When Hg2Th3C [Pmmn, No. 59] is calculated with anisotropic Eliashberg theory in PBEsol, the anisotropic Eliashberg Tc is 0.6 K. When Sn2Ti [Fddd, No. 70] is calculated with anisotropic Eliashberg theory in PBEsol, the anisotropic Eliashberg Tc is 1.8 K.